Calculated properties

Formula & Case & Theory & Remark & Hf 4f7/2 binding energy (referenced to the vacuum level of the adsorbate-free surface, calibrated to one measured line) [eV] \\
\hline
bare monoclinic HfO2(-111) & surface Hf atom (bonded to 6 O, and to O of the adsorbate; 1.3 Å below the adsorbate-free surface's top heavy atom) beside intact adsorbed CF3COOH, coverage 0.76 per nm² & PBEsol ΔSCF on r2SCAN+rVV10 geometries & its lab check passed, but had no case like this; its calibration, in a metal, may not carry over; at best metastable, as a reacted form is lower; a bond of the surface opens; less sure for a transition metal in a compound & 21.37 \\